We ran r²SCAN on an O atom (bonded to 1 In, 1 Ga and 1 Zn; 2.57 Å from the defect) at an O vacancy holding two H (charge +2; as one H on metal and a hydroxyl; the missing O was bonded to 2 Ga and 1 Zn; nearest metals Ga at 1.8 Å, Ga at 1.9 Å, Zn at 2.5 Å, Zn at 3.9 Å and Ga at 3.9 Å) in amorphous InGaZnO4 (remark: not checked against measurements; a learned potential made the glass; without the cell's charged background, about 0.2 eV higher per unit of positive charge; with the core hole its sign may differ) and found that its initial-state O 1s core-level shift (CLS) from the mean O binding energy in the defect-free film is 0.12 eV and its O 1s binding energy shift in the initial-state approximation, relative to the same atom without the defect is 0.30 eV.